Calculated properties

Crystal; Space group; Case; Method; Remark; Result
rhombohedral Sn₂HfSiO₆; R3; sheet, 2-layer slab; HSE06; doubtful; electron affinity 2.07 eV
cubic NbMo; Fd3̄m; (311) facet, film 7.7 angstroms in thickness; HISS; doubtful: it includes the strain energy of another functional's geometry; surface energy 3.31 J/m²
Sr2Pt4Zn3In; P-4m2; neutral Sr-on-Pt antisite (site 1 of 3), 30-atom cell, from the pure elements; MACE-MPA-0 (machine-learned potential); -; formation energy 1.77 eV
monoclinic SnSi₈C; Cm; neutral vacancy on the silicon sublattice (site 7 of 8), 30-atom supercell, referenced to the pure elements; TPSS; doubtful: it includes the strain energy of another functional's geometry; formation energy 0.79 eV
rhombohedral PbBi₂Po₄; R3̄m; sheet, 2-layer slab; HISS; -; ionization energy 5.09 eV
MgZrAg; P4/nmm; (101) surface, 12.6 Å film; LDA; -; density of states within about 0.2 eV of the Fermi level 0.635 states/eV per atom
calcium titanate-type magnesium aluminate; -; rhenium substitutional on magnesium, 1 out of 6; HSE06; -; "calculated widest gap near the Fermi level 3.423 eV; calculated gap between filled and empty levels 2.459 eV; net spin moment of the cell 1 μB; largest spin moment on one atom 0.625 μB"
monoclinic Mn₂AlCoC₄; C2; -; PBEsol; -; "lattice constant a 6.160 Å; lattice constant b 8.575 Å; lattice constant c 4.354 Å; density 4.977 g/cm³; mean distance to the nearest neighbour 1.853 Å; mean distance from Al to its 4 nearest neighbours 2.013 Å"
tetragonal TiNbCN; I4₁md; -; PBEsol; -; density of states within about 0.4 eV of the Fermi level 0.343 states/eV per atom
rhombohedral In₄Ga₂AlP₇; R3m; cadmium substitutional on indium (site 3 of 4), 1 out of 12; r2SCAN+rVV10; doubtful; calculated widest gap near the Fermi level 0.834 eV
monoclinic La₃YNi₈; Cm; neutral vacancy on the nickel sublattice (site 4 of 4), 36-atom supercell, referenced to the pure elements; r2SCAN+rVV10; -; formation energy 1.65 eV
tetragonal Sc₃Ir₂Cu; P4/mmm; neutral iridium antisite on the scandium site (14-fold site), 24-atom supercell, referenced to the pure elements; r2SCAN+SOC; -; formation energy 1.79 eV